1. BaHfAs2 (No. 194), (11-20) surface plane, d_slab = 4.0 Å: PET-OMat-S (machine-learned potential) γ_surf 0.47 J/m²
2. Sc3TaNb2C6 (C2/m), (010) surface, 14.3 Å film: rev-vdW-DF2 (remark: doubtful: it includes the strain energy of another functional's geometry) γ_surf 3.27 J/m²
3. SrCa3Zn (No. 8), (010) surface plane, d_slab = 6.2 Å: MACE-MPA-0 (machine-learned potential) γ_surf 0.44 J/m²
4. ordered PbSn2S1.5Se1.5 (No. 164), (10-10) surface plane, d_slab = 3.6 Å: BEEF-vdW (remark: doubtful: it includes the strain energy of another functional's geometry) γ_surf 0.36 J/m²
5. PdAu2Sn2Sb2 (No. 12), (010) surface plane, d_slab = 10.6 Å: HSE06 hybrid DFT (remark: doubtful: it includes the strain energy of another functional's geometry) γ_surf 0.70 J/m²
6. Hf2CuGa (No. 225), (110) surface plane, d_slab = 9.2 Å: DFT (PBEsol) γ_surf 1.88 J/m²
7. SrMg2F6 (No. 162), (10-11) surface plane, d_slab = 13.6 Å: DFT-LDA (remark: doubtful: it includes the strain energy of another functional's geometry) γ_surf 0.81 J/m²
8. Ni7In3 (No. 12), (100) surface plane, d_slab = 13.0 Å: HSE06 hybrid DFT (remark: doubtful: it includes the strain energy of another functional's geometry) γ_surf 1.50 J/m²
9. YPdAl (Pnma), (001) surface, 11.5 Å film: HSE03 (remark: doubtful: it includes the strain energy of another functional's geometry) γ_surf 1.51 J/m²
10. ordered TaW4.5Mo0.5 (No. 164), (10-10) surface plane, d_slab = 3.9 Å: r²SCAN+D3(BJ)-ATM γ_surf 3.79 J/m²
11. ordered Ge0.75Si0.25C (No. 8), (010) surface plane, d_slab = 13.0 Å: mBEEF (remark: doubtful: it includes the strain energy of another functional's geometry) γ_surf 0.92 J/m²
12. CdZn3Se2Te2 (R3m), (11-20) surface, 8.4 Å film: r2SCAN meta-GGA γ_surf 0.31 J/m²
13. TiNbSi4 (No. 12), (100) surface plane, d_slab = 20.4 Å: HSE12s (remark: doubtful: it includes the strain energy of another functional's geometry) γ_surf 1.70 J/m²
14. AuAg4 (I4/mmm), (110) surface, 4.1 Å film: r²SCAN+SOC (remark: doubtful: it includes the strain energy of another functional's geometry) γ_surf 1.07 J/m²
15. MoPd2 (No. 63), (100) surface plane, d_slab = 16.4 Å: HSE06 hybrid DFT (remark: doubtful: it includes the strain energy of another functional's geometry) γ_surf 2.30 J/m²
16. MgIr2O6 (No. 136), (001) surface plane, d_slab = 4.6 Å: MACE-MPA-0 (machine-learned potential) γ_surf 1.77 J/m²
17. YAuO2 (No. 166), (11-20) surface plane, d_slab = 12.4 Å: r²SCAN+D3(BJ) γ_surf 1.24 J/m²
18. ScVO3 (No. 148), (11-20) surface plane, d_slab = 7.7 Å: DFT (PBEsol) γ_surf 1.39 J/m²
19. AuPd2InSn2 (P-3m1), (10-10) surface, 15.9 Å film: PET-OMat-S (machine-learned potential) (remark: doubtful: the cells may differ in a second way, such as a distortion that only some of them made, so their differences needn't come from the stated change) γ_surf 0.39 J/m²
20. InAlTe2 (R3m), (11-20) surface, 6.1 Å film: r2SCAN meta-GGA γ_surf 0.22 J/m²
21. ZnNbF6 (No. 149), (11-20) surface plane, d_slab = 12.5 Å: DFT-LDA (remark: doubtful: it includes the strain energy of another functional's geometry) γ_surf 1.12 J/m²
22. CaAg3In (No. 107), (100) surface plane, d_slab = 4.1 Å: DFT (PBEsol) γ_surf 0.83 J/m²
23. Mg3Zn2In (No. 123), (110) surface plane, d_slab = 6.9 Å: HISS (remark: doubtful: it includes the strain energy of another functional's geometry) γ_surf 0.73 J/m²
24. VCo4Ga3 (I4/mmm), (100) surface, 8.0 Å film: MACE-MPA-0 (machine-learned potential) γ_surf 1.63 J/m²
25. Hg2SeTe (Pmn21), (110) surface, 12.0 Å film: DFT (PBEsol) γ_surf 0.29 J/m²
26. PbTiO3 (No. 12), (010) surface plane, d_slab = 5.7 Å: DFT-LDA (remark: doubtful: it includes the strain energy of another functional's geometry) γ_surf 0.85 J/m²
27. MgV5Ru6 (No. 71), (001) surface plane, d_slab = 12.6 Å: HSE06 hybrid DFT (remark: doubtful: it includes the strain energy of another functional's geometry) γ_surf 2.87 J/m²
28. BaPdGe2 (No. 166), (10-10) surface plane, d_slab = 12.4 Å: DFT-LDA (remark: doubtful: it includes the strain energy of another functional's geometry) γ_surf 1.09 J/m²
29. ScCuOS (No. 129), (101) surface plane, d_slab = 9.9 Å: DFT (PBEsol) γ_surf 0.56 J/m²
30. MnAlGe (Pnma), (100) surface, 6.2 Å film: r2SCAN meta-GGA (remark: doubtful: a missing or small moment may come from starting with too little spin, or none) γ_surf 2.41 J/m²
31. MnGa2O4 (No. 12), (010) surface plane, d_slab = 6.0 Å: r2SCAN meta-GGA (remark: not the ground state) γ_surf 1.02 J/m²
32. RbLiBr2 (Immm), (100) surface, 6.4 Å film: PBEsol+D3 (remark: doubtful: it includes the strain energy of another functional's geometry) γ_surf 0.35 J/m²